First-principles data

Cs2BaSrTe2F2 (P4mm), at 6 GPa by evGW0@PBEsol -> calculated band gap 2.4 eV